DFT results

Q: What does r²SCAN give for calcite-type InBO3?
A: The εs is 9.4.

Q: What does perturbation theory (r2SCAN) give for tetragonal GaZn2CuS4 in I-4 (temperature: 300, bands: hse06, carriers: holes, doping: 19)?
A: The electronic contribution to the dielectric constant as entered in AMSET is 6.3.

Task: estimate the r²SCAN result for BiPdTe in P213.
Answer: average volume per atom 25.3 Å³ per atom

Q: What does r²SCAN give for tetragonal PtCaAs in I4_1md?
A: The average volume per atom is 21.3 Å³ per atom.